Calculated properties

| Crystal | Space group | Theory | Result |
|---|---|---|---|
| Ca5C2Se | Cm | DFT (r2SCAN) | field gradient Vzz (Se) 4.09 ×10²¹ V/m²; field gradient's asymmetry (Se) 0.74 |
| TiCu4Au | F-43m | DFT (r2SCAN) | field gradient Vzz (Ti) 0.00 ×10²¹ V/m²; field gradient Vzz (Cu) -4.95 ×10²¹ V/m²; field gradient's asymmetry (Cu) 0.00; quadrupole coupling size (Cu) 26.3 MHz; highest NQR line (Cu) 13.2 MHz; field gradient Vzz (Au) 0.00 ×10²¹ V/m² |
| Rb2PbSi3O9 | P6_3/m | DFT (r2SCAN) | field gradient Vzz (Rb) 7.20 ×10²¹ V/m²; field gradient's asymmetry (Rb) 0.00; quadrupole coupling size (Rb) 23.2 MHz; highest NQR line (Rb) 11.6 MHz; field gradient Vzz (Pb) -2.67 ×10²¹ V/m²; field gradient's asymmetry (Pb) 0.00 |
| NiZrBr6 | P-31m | r2SCAN+U+rVV10 | field gradient Vzz (Ni) -0.52 ×10²¹ V/m²; field gradient's asymmetry (Ni) 0.00; quadrupole coupling size (Ni) 2.04 MHz; highest NQR line (Ni) 1.02 MHz; field gradient Vzz (Zr) -1.92 ×10²¹ V/m²; field gradient's asymmetry (Zr) 0.00 |
| SrNi2P4 | Fddd | DFT (r2SCAN) | field gradient Vzz (Sr) 3.35 ×10²¹ V/m²; field gradient's asymmetry (Sr) 0.57; quadrupole coupling size (Sr) 24.7 MHz; highest NQR line (Sr) 4.01 MHz; field gradient Vzz (Ni) -1.83 ×10²¹ V/m²; field gradient's asymmetry (Ni) 0.39 |
| HfCd2In | P4/mmm | DFT (r2SCAN) | field gradient Vzz (In) 17.1 ×10²¹ V/m²; field gradient's asymmetry (In) 0.00; quadrupole coupling size (In) 318 MHz; highest NQR line (In) 53.1 MHz |
| K2SrCd2S4 | C2/m | r2SCAN+rVV10 | field gradient Vzz (K) -0.21 ×10²¹ V/m²; field gradient's asymmetry (K) 0.33; quadrupole coupling size (K) 0.313 MHz; highest NQR line (K) 0.159 MHz; field gradient Vzz (Sr) 8.08 ×10²¹ V/m²; field gradient's asymmetry (Sr) 0.14 |
| Nb6CoGa2 | P-62m | DFT (r2SCAN) | field gradient Vzz (Co) 5.16 ×10²¹ V/m²; field gradient's asymmetry (Co) 0.00; quadrupole coupling size (Co) 52.5 MHz; highest NQR line (Co) 11.2 MHz; field gradient Vzz (Ga) 5.46 ×10²¹ V/m²; field gradient's asymmetry (Ga) 0.00 |